Simulation summary

Q: What does DFT (r2SCAN) give for PdTiF8 [C2] (species: F2)?
A: The mean ΔE for complete F2 loss is 5.95 eV per molecule and the theoretical gravimetric F2 release capacity is 49.6 %.